We ran DFT-HSE06 on N_O (4-fold site) in O3VZn (space group Cmcm) (on 1 of 18 sublattice sites) and found that its calculated electronic gap between occupied and empty levels is 1.810 eV, its total spin magnetic moment of the cell is 5 μ_B and its largest single-site spin moment (m_max) is 0.795 μ_B.
We ran DFT-PBEsol on Va_Ti× (next to 3 N and 1 O) in N4OTi8 (space group P-4m2) (26-atom simulation cell) (remark: doubtful: the average over energy may be far from the value at the Fermi level itself, and can even change the other way) and found that its electronic DOS in a window of about ±0.4 eV centered on the Fermi energy is 0.575 states/eV per atom.
When In5N6Sc (space group Pmm2) is calculated with DFT-HSE06, the volume is 15.3 Å³/atom.
When Mg3Ni8Sn (space group Cm) is calculated with DFT (LDA), the electronic DOS in a window of about ±0.4 eV centered on the Fermi energy is 0.976 states/eV per atom.
We ran DFT-PBEsol on BiO8V2Y (space group I-4m2) and found that its G_Hill is 43.30 GPa, its VRH Young's modulus is 116.9 GPa, its energy of mixing ΔE_mix (reference states: BiVO4 and YVO4, both in space group I41/amd) is 5.321 meV/atom, its Poisson's ratio (Voigt–Reuss–Hill average) is 0.349, its isotropic aggregate VP is 5.926 km/s and its vt (polycrystal) is 2.850 km/s.
When AuC2K (space group P4/mmm) is calculated with DFT-HSE06, the calculated energy band gap is 2.61 eV.
When Rb_Cs in CsK2Sb (potassium cesium antimonide) (space group Fm-3m) (on 1 of 8 sublattice sites) is calculated with DFT-PBEsol, the ΔE_sub is 0.09 eV.
When AlCu2Se2Te (space group Cmc2_1) is calculated with PET-MAD-S 1.6 (machine-learned potential), the volume is 23.0 Å³/atom.
When Ir_Si in β-NaFeO2-type magnesium silicon nitride (on 1 of 8 sublattice sites) is calculated with PBEsol+SOC, the total spin magnetic moment of the cell is 0.973 μ_B, the largest single-site spin moment (m_max) is 0.473 μ_B and the largest orbital moment magnitude on any atom is 0.119 μ_B.
When ordered SrS0.25Se0.75(110) (space group P2/c) (11.0 Å thick) is calculated with DFT-HSE06, the mean nearest-neighbour (NN) spacing is 2.979 Å, the film thickness (nucleus to nucleus) is 9.869 Å and the closest atom–atom distance is 2.831 Å.
We ran DFT-PBEsol on a neutral Sr vacancy in SrNiGe2 (space group R-3m) (32-atom cell) and found that its electronic DOS in a window of about ±0.4 eV centered on the Fermi energy is 0.433 states/eV per atom.
We ran DFT-HSE06 on a neutral Pd vacancy (site 2 of 3) in La2Pd4As3P (space group P-4m2) (40-atom cell, from the pure elements) (remark: doubtful: it includes the strain energy of another functional's geometry) and found that its formation energy is 1.58 eV.
When ordered TlCl0.6Br0.4(010) (space group C2/m) (8.8 Å thick) is calculated with vdW-DF2, the IP is 5.87 eV.
When WMoSSe3 (space group Pmc21) is calculated with HSE06+D3, the volume is 19.6 Å³/atom.
When Pb4S3 (space group C2/m) is calculated with DFT (LDA), the electronic DOS in a window of about ±0.4 eV centered on the Fermi energy is 0.333 states/eV per atom.
When CoS3V (space group P2_1/m) is calculated with DFT-r2SCAN, the electronic DOS in a window of about ±0.2 eV centered on the Fermi energy is 0.409 states/eV per atom.
When Va_Ga× in AlAs4GaIn2 (space group P-4m2) (32-atom supercell, referenced to the pure elements) is calculated with DFT-HSE06 (remark: doubtful: it includes the strain energy of another functional's geometry), the formation energy is 4.27 eV.
When the (110) surface of MgYCu2 (space group Fm-3m) (7.0 Å film) is calculated with r2SCAN+D3(BJ)+SOC, the calculated energy band gap is 0.00 eV.
We ran rMS-RPBEl on FeMnNi4Pt2 (space group Pmm2) and found that its electronic DOS in a window of about ±0.4 eV centered on the Fermi energy is 0.569 states/eV per atom, its electron spin polarization in an energy window around EF is -26.31 % and its largest single-site spin moment (m_max) is 3.759 μ_B.
We ran BEEF-vdW on Ag4RuY5(101) (space group P4/mmm) (10.3 Å thick) (remark: doubtful: it includes the strain energy of another functional's geometry) and found that its specific surface energy is 1.22 J/m^2.
When a (10-10) thin film of InTi3 (ca. 10 Å thick, outermost indium exchanged for aluminum) is calculated with DFT-r2SCAN, the electronic DOS in a window of about ±0.2 eV centered on the Fermi energy is 1.149 states/eV per atom, the electron spin polarization in an energy window around EF is 2.42 % and the largest single-site spin moment (m_max) is 1.174 μ_B.
When As_N in ordered Sc1.5Al0.5N (space group P6_3/mmc) (on 1 of 16 sublattice sites) is calculated with HISS, the electronic DOS in a window of about ±0.4 eV centered on the Fermi energy is 0.248 states/eV per atom.
We ran DFT-HSE06 on BCHf (space group P-6m2) and found that its calculated energy band gap is 0.00 eV.
We ran DFT-PBEsol on Sr3CaY2O6 (space group Cm) and found that its electronic DOS in a window of about ±0.4 eV centered on the Fermi energy is 0.215 states/eV per atom and its energy of mixing ΔE_mix (reference states: Ca2YO3 and Sr2YO3, both in space group P-3m1) is 9.877 meV/atom.